Ti5Ga2Si [I4/mcm] / r²SCAN / formation energy from the elements -0.5 eV per atom
trigonal Sr2LaSe3 [P-3m1] / r2SCAN+rVV10 / mean Bader charge on strontium atoms 1.46 e / mean Bader charge on lanthanum atoms 1.62 e / mean Bader charge on selenium atoms -1.52 e
tetragonal MgHf2MnIr2Al2 [P-4m2] / r²SCAN / hafnium 5d occupation number per atom 3.4 / Hf 5d-band center vs. EF (occupied states) -3.00 eV / manganese 3d occupation number per atom 5.6 / Mn 3d-band center vs. EF (occupied states) -3.34 eV / iridium 5d occupation number per atom 8.0 / Ir 5d-band center vs. EF (occupied states) -3.49 eV
SrY3Fe [Pm-3m] / r²SCAN / R at λ = 450 nm 54 % / R at λ = 550 nm 49 % / R at λ = 633 nm 52 % / R at λ = 650 nm 53 %
pyrochlore Y2Ti2O7 / r²SCAN / ratio of bulk to shear moduli (K/G) 1.84 / longitudinal speed of sound 8.40 km s⁻¹ / transverse acoustic velocity 4.71 km s⁻¹ / Debye-averaged speed of sound 5.25 km s⁻¹ / ΘD 688 K / minimum lattice thermal conductivity 1.9 W/m·K
V2Sb(PO4)3 [C2/c] / r2SCAN+U / size of the spin moment per vanadium atom with spin-orbit interaction included 1.51 μ_B
Y5PdCu4 [P4/mmm] / r²SCAN / B0 79 GPa
rhombohedral ordered BaTe0.5Se0.5 [R3m] / HSE / calculated minimum vertical gap between the valence and conduction bands 2.97 eV / calculated band gap including spin-orbit coupling 2.51 eV / calculated minimum direct band gap with spin-orbit coupling 2.81 eV
orthorhombic La3Ag2Au9 [Immm] / r²SCAN / density of states at the Fermi level 0.42 per eV per atom
tetragonal Y2ScAl [P4/mmm] / r²SCAN / PDOS(EF) of yttrium 4d orbitals per eV per atom of Y 0.94 / PDOS(EF) of scandium 3d orbitals per eV per atom of Sc 0.92 / PDOS(EF) of aluminum 3p orbitals per eV per atom of Al 0.14
monoclinic SnO2Se2Cl8 [C2/c], 119Sn Mössbauer spectrum / r2SCAN+rVV10 / Sn isomer shift δ (vs. CaSnO3 or SnO2) 0.54 mm/s / Sn quadrupole splitting -0.21 mm/s / EFG tensor eigenvalue Vzz for Sn 2.35 ×10²¹ V/m² / EFG asymmetry parameter η at the Sn site 0.77
tetragonal ordered LaSn2.5Ge0.5 [I4mm] / r²SCAN / R at λ = 450 nm 65 % / R at λ = 550 nm 67 % / R at λ = 633 nm 67 % / R at λ = 650 nm 67 %
cubic TiNi4Pt [F-43m] / r²SCAN / mean Ni spin moment together with the spin it induces in its surroundings 0.31 μ_B
tetragonal MgHf4Co5 [P4/mmm] / r²SCAN / elastic constant C11 252 GPa / elastic constant C12 83.6 GPa / elastic constant C13 66.1 GPa / elastic constant C33 237 GPa / elastic constant C44 72.4 GPa / elastic constant C66 89.9 GPa
C16H19BrO3 [P-1] / r²SCAN / r2SCAN Eg w/o SOC 3.63 eV
orthorhombic Y2CrO5 [Pnma] / r2SCAN+U / ratio of bulk to shear moduli (K/G) 2.03 / longitudinal speed of sound 6.98 km s⁻¹ / transverse acoustic velocity 3.80 km s⁻¹ / Debye-averaged speed of sound 4.24 km s⁻¹ / ΘD 536 K / minimum lattice thermal conductivity 1.5 W/m·K
tetragonal Ti2MoZn [P4/mmm] / r²SCAN / atomic volume 16 Å3/atom
tetragonal SrV2As2 [I4/mmm] / r²SCAN / formation energy from the elements -0.8 eV per atom
Fr2MoOCl5 [I4mm] / r2SCAN+U+rVV10 shifted to the HSE06 gap / direct absorption edge (α = 1 μm⁻¹) 3.33 eV / calculated absorption onset relative to the band gap 0.40 eV / direct absorption edge (α = 10 μm⁻¹) 4.32 eV / direct-transition absorption coefficient α(589 nm) 0.00 per μm / ideal solar cell efficiency η (thickness L = 0.5 μm, direct absorption) 2.1 %
rhombohedral UIClF [R3m] / HSE / calculated band gap 2.7 eV
orthorhombic SrCaCoF7 [Pnma] / r2SCAN+U / ratio of bulk to shear moduli (K/G) 2.53 / longitudinal speed of sound 5.28 km s⁻¹ / transverse acoustic velocity 2.69 km s⁻¹ / Debye-averaged speed of sound 3.01 km s⁻¹ / ΘD 370 K / minimum lattice thermal conductivity 1.0 W/m·K
tetragonal CdAu2O4 [I4_1/a] / r²SCAN / formation energy from the elements -0.6 eV per atom
hexagonal BaYZn2Ge2 [P6_3/mmc] / r²SCAN / wavelength of the reflectance dip 460 nm / reflectance R(λ_dip) 37 %
H-type La2Si2O7 [P-1] / r²SCAN / elastic constant C45 0.0 GPa / elastic constant C46 6.1 GPa / elastic constant C56 4.4 GPa